Computed values

At the HSE06 hybrid DFT level, the (11-20) Cd2RbCsP2 surface (space group P-3m1, no. 164) (film 6.6 angstroms in thickness) shows an electron affinity χ of 2.66 eV. At the TM level, the (11-20) SrBaTe2 surface (space group R3m, no. 160) (film 7.0 angstroms in thickness) shows an electron affinity χ of 2.34 eV. According to DFT-LDA, the (010) Ga3In2P4As surface (space group Cm, no. 8) (film 6.0 angstroms in thickness) has an electron affinity χ of 4.95 eV. According to DFT (PBEsol), the (010) ZrRb2Cl4Br2 surface (space group C2/m, no. 12) (film 7.2 angstroms in thickness) has an electron affinity χ of 3.67 eV. According to optPBE-vdW, the (001) IrScO4 surface (space group P2_1/c, no. 14) (film 3.5 angstroms in thickness) has an electron affinity χ of 5.75 eV. According to DFT (PBEsol), a sheet of HfNAt has an electron affinity χ of 3.99 eV. At the r2SCAN meta-GGA level, the (100) TaZn2N3 surface (space group Cmc2_1, no. 36) (film 14.6 angstroms in thickness) shows an electron affinity χ of 3.20 eV. According to HSE06 hybrid DFT, a sheet of SnZrHfS6 has an electron affinity χ of 5.67 eV. According to HSE06 hybrid DFT, the (11-20) Al3InBAs5 surface (space group R3m, no. 160) (film 7.9 angstroms in thickness) has an electron affinity χ of 3.95 eV. At the DFT (PBEsol) level, the (010) surface of Pb3SnSe4 (space group C2/m) (4.3 Å film) shows an electron affinity χ of 3.36 eV. At the AM05 level, the (100) In5P4As surface (space group I-4, no. 82) (film 14.0 angstroms in thickness) shows an electron affinity χ of 3.33 eV. At the DFT-LDA level, the (001) CdCa2O3 surface (space group Immm, no. 71) (film 5.0 angstroms in thickness) shows an electron affinity χ of 1.95 eV. According to r2SCAN meta-GGA, the (10-10) thorium nitride fluoride surface (space group R-3m, no. 166) (film 5.7 angstroms in thickness) has an electron affinity χ of 2.86 eV. At the DFT (PBEsol) level, the (110) CaNaP surface (space group F-43m, no. 216) (film 14.2 angstroms in thickness) shows an electron affinity χ of 2.51 eV. According to r2SCAN+SOC, the (001) AuCsSe3 surface (space group C2/c, no. 15) (film 14.1 angstroms in thickness) has an electron affinity χ of 3.29 eV. At the DFT (PBEsol) level, the (10-10) Cd2MgS3 surface (space group P-3m1, no. 164) (film 9.8 angstroms in thickness) shows an electron affinity χ of 4.54 eV. At the TASK level, a sheet of PtS2 (space group R-3m) (3 layers) shows an electron affinity χ of 4.48 eV. According to r2SCAN meta-GGA, the (11-20) ZnHgMg2S4 surface (space group P3m1, no. 156) (film 8.0 angstroms in thickness) has an electron affinity χ of 3.84 eV. At the r2SCAN meta-GGA level, the (100) K3F2Br surface (space group Immm, no. 71) (film 12.8 angstroms in thickness) shows an electron affinity χ of 0.82 eV. At the DFT-LDA level, a sheet of In2TeS (space group R3m, no. 160) (2-layer stack) (remark: doubtful) shows an electron affinity χ of 5.50 eV. At the DFT (PBEsol) level, the (11-20) Cd2KCsP2 surface (space group P-3m1, no. 164) (film 4.4 angstroms in thickness) shows an electron affinity χ of 1.23 eV. At the vdW-DF3-opt2 level, the (010) surface of SrCaZnAs2 (space group Cmc21) (8.2 Å film) shows an electron affinity χ of 2.55 eV. According to HSE12s+SOC, the (100) GaIn4P4Sb surface (space group Imm2, no. 44) (film 6.3 angstroms in thickness) has an electron affinity χ of 4.55 eV. According to TASK, the (11-20) surface of TlCdSbCl6 (space group P312) (6.8 Å film) has an electron affinity χ of 2.88 eV.